Task: estimate the DFT-r2SCAN result for a Ga atom (bonded to 4 O; 3.98 Å from the defect) at an O vacancy holding one H (charge -1; as H on metal; the missing O was bonded to 1 Ga and 2 Zn; nearest metals Ga at 1.8 Å, Zn at 2.3 Å, Zn at 2.7 Å, In at 3.1 Å and Ga at 3.8 Å) in low-density a-InGaZnO4 model with ρ = 4.75 g·cm⁻³ (remark: not checked against measurements; a learned potential made the glass; metals trap two of the electrons, and in HSE06 such forms are almost never as stable as charge +1; without the cell's charged background, about 0.2 eV higher per unit of positive charge; with the core hole its sign may differ).
Answer: initial-state contribution to the Ga 1s binding energy shift from the average over Ga atoms in the defect-free film 0.38 eV and initial-state chemical shift of the Ga 1s XPS binding energy from the same atom's defect-free value 0.16 eV

Q: What does DFT-r2SCAN give for a Ga atom (bonded to 4 O; 3.60 Å from the defect) at interstitial H (charge -1; as H on metal; nearest metals Ga at 1.6 Å, Ga at 2.8 Å, Ga at 2.9 Å, Ga at 3.0 Å and Ga at 3.2 Å) in amorphous form of Ga2O3 (remark: not checked against measurements; a learned potential made the glass; usually not the lowest form at this charge; without the cell's charged background, about 0.2 eV higher per unit of positive charge; with the core hole its sign may differ)?
A: The initial-state contribution to the Ga 1s binding energy shift from the average over Ga atoms in the defect-free film is 0.36 eV and the initial-state chemical shift of the Ga 1s XPS binding energy from the same atom's defect-free value is 0.02 eV.